1. Ga<sub>3</sub>AlP<sub>3</sub>Sb [Amm2], on the lattice of Ga3AlP3As: hybrid DFT (HSE06) calculated bandgap energy 1.1 eV
2. NiTa<sub>2</sub>S<sub>6</sub> (nickel tantalum sulfide) [P4<sub>2</sub>/mnm]: DFT (r2SCAN) ΔE<sub>f</sub> -0.8 eV atom⁻¹